{"formula": "Al5 As4 Ga3 Sb4", "sg": "P3m1", "case": "point defect Be_Al (site 4 of 5), 20% Be-doped", "xc": "PBE+D3(BJ)", "remark": "doubtful: a missing or small moment may come from starting with too little spin, or none", "net spin magnetic moment per cell [μB]": 0.000, "largest atomic spin magnetic moment [μB]": 0.000}
{"formula": "Cs2AgGaCl6", "sg": "P-3m1", "xc": "DFT-LDA", "calculated smallest valence-to-conduction band gap at the same k-point [eV]": 1.955}
{"formula": "Ba1 O1 S1 Zn1 (100)", "sg": "Cmcm", "case": "3.9 Å thin film", "xc": "DFT (PBEsol)", "electron affinity χ [eV]": 2.21}
{"formula": "ordered CdI₁.₅Cl₀.₅", "sg": "R-3m", "case": "two-dimensional structure, 1L nanosheet", "xc": "PBE+D3(BJ)", "cleavage energy [J/m2]": 0.20}
{"formula": "Hf2 S6 Ti1", "sg": "C2/m", "xc": "PBE+D3(BJ)", "average interlayer spacing [Å]": 5.684}
{"formula": "2H-GaS", "case": "two-dimensional structure, 2L", "xc": "DFT-LDA", "ionization potential [eV]": 6.01, "lab value": "GaS (P63/mmc): ionisation energy = 6.5 eV"}
{"formula": "Al2 Ga1 In2 Sb5", "sg": "R3m", "xc": "PET-MAD-S 1.6 (machine-learned potential)", "B_0 [GPa]": 47}
{"formula": "HfS2", "sg": "P63/mmc", "case": "sheet, 2 layers", "xc": "DFT (PBEsol)", "electron affinity χ [eV]": 6.17}
{"formula": "S3 Se5 Sn3 Zr1", "sg": "Pm", "case": "point defect V_S⁰ (next to 1 Sn and 2 Zr), pure-element reservoirs, 24-atom supercell", "xc": "MACE-MPA-0+D3(BJ) (machine-learned potential)", "energy of formation [eV]": 2.36}
{"formula": "epsilon-Fe₃Ge (0001)", "case": "4.2 Å thin film", "xc": "DFT (PBE)", "work function φ [eV]": 4.33}
{"formula": "LiSbTe2", "sg": "R-3m", "case": "(11-20) surface, 8.5 Å film", "xc": "HSE06 hybrid DFT", "calculated energy gap [eV]": 1.06}
{"formula": "Na2 Nb1 O6 Ta1", "sg": "R3", "xc": "DFT (PBE)", "remark": "doubtful: it includes the strain energy of another functional's geometry", "energy of mixing ΔE_mix (reference states: NaNbO₃ and NaTaO₃, both in space group R3c) [meV atom⁻¹]": 3.568}
{"formula": "Fe2 Ga1 N3", "sg": "Imm2", "xc": "DFT (PBE)", "a-axis lattice constant [Å]": 3.101, "cell length b [Å]": 9.441, "cell length c [Å]": 4.213, "density [g/cm3]": 6.015, "⟨d_NN⟩ [Å]": 1.857, "closest atom–atom distance [Å]": 1.830}
{"formula": "SnSi2C3", "sg": "Imm2", "xc": "rev-vdW-DF2", "formation energy from the elements [eV per atom]": 0.57}
{"formula": "Ag1 As1 Sr1 (11-20)", "sg": "P6₃/mmc", "case": "4.4 Å thin film", "xc": "revPBE+D3(BJ)", "electron affinity χ [eV]": 2.92}
{"formula": "FeB-type TiSi (010)", "case": "7.3 Å thin film", "xc": "DFT (PBEsol)", "electronic DOS in a window of about ±0.2 eV centered on the Fermi energy [states/eV per atom]": 0.689}